First-principles data

GeTe (R3m), polar rhombohedral structure, in tension along [0001], other stresses relaxed by r²SCAN → length of the most stretched Ge–Te bond at 0% tensile strain 3.297 Å, length of the most stretched Ge–Te bond at 1% tensile strain 3.317 Å, length of the most stretched Ge–Te bond at 2.5% tensile strain 3.351 Å, length of the most stretched Ge–Te bond at 5% tensile strain 3.408 Å, length of the most stretched Ge–Te bond at 6.2% tensile strain 3.436 Å, length of the most stretched Ge–Te bond at 6.9% tensile strain 3.450 Å